PET-OMAD-S+D3(BJ) (machine-learned potential) predicts that an isolated sheet of orthorhombic SbAsTe$_{3}$ [Pnma, #62] (1L) has a cleavage energy of 0.83 J/m².